Simulation summary

According to rev-vdW-DF2, monoclinic PdSnSeS₂ (space group #12) (remark: without LO-TO splitting) has a top optical phonon of 344 cm-1.
At the PBEsol level, tetragonal yttrium cobalt iridium germanide YCoIrGe₂ (space group #119) (remark: without LO-TO splitting) shows a top optical phonon of 288 cm-1.
At the HSE06 level, VPd2Ni (space group P4/mmm) (on the lattice of VPd2Au) (remark: without LO-TO splitting) shows a top optical phonon of 220 cm-1.
At the SevenNet-l3i5 (machine-learned potential) level, In4SbAs5 (space group Imm2) (remark: without LO-TO splitting) shows a top optical phonon of 198 cm-1.
According to r²SCAN, rhombohedral sodium lead cadmium chloride Na₂PbCdCl₆ (space group #146) (+0.5% uniaxial strain along [1-100]) (remark: without LO-TO splitting) has a top optical phonon of 247 cm-1.
At the MACE-MPA-0 (machine-learned potential) level, hexagonal Zr-Ni-Cu-Al compound Zr₃NiCu₂Al₃ (space group #189) (remark: without LO-TO splitting) shows a top optical phonon of 308 cm-1.
According to BEEF-vdW, rhombohedral In₅Ga₂Sb₃As₄ (space group #160) (-3.6% uniaxial strain along [0001]) (remark: without LO-TO splitting) has a top optical phonon of 233 cm-1.
According to MACE-MPA-0 (machine-learned potential), D022 trinickel aluminide (remark: without LO-TO splitting) has a top optical phonon of 306 cm-1.
According to MACE-MPA-0+D3(BJ) (machine-learned potential), orthorhombic InGa₃AsBi₃ (space group #38) (-0.5% biaxial strain in the (001) plane) (remark: without LO-TO splitting) has a top optical phonon of 220 cm-1.
At the SevenNet-l3i5 (machine-learned potential) level, CaRhAl5 (space group P4/mmm) (remark: without LO-TO splitting) shows a top optical phonon of 295 cm-1.
According to HSE06, tetragonal yttrium copper oxide Y₂CuO₂ (space group #139) (on the lattice of Y2AuO2) (remark: without LO-TO splitting) has a top optical phonon of 537 cm-1.
According to PET-OMat-S (machine-learned potential), orthorhombic ordered Mg₀.₂Hg₀.₈Se₀.₂Te₀.₈ (space group #44) (remark: without LO-TO splitting) has a top optical phonon of 253 cm-1.